## La10Ga3Te3 [P-62m, hexagonal]
r²SCAN results
ρλ along the worst axis: 53.0 ×10⁻¹⁶ Ω m²
current spin polarization: 39 %

## Sr2Pt3Al9 [Cmcm, orthorhombic]
r²SCAN results
ρλ along the worst axis: 72.4 ×10⁻¹⁶ Ω m²

## ZrAuZnSn [Pmmm]
r²SCAN results
ρλ along the worst axis: 21.9 ×10⁻¹⁶ Ω m²

## PtAuBi6 [R-3]
r2SCAN+rVV10 results
ρλ along the worst axis: 17.1 ×10⁻¹⁶ Ω m²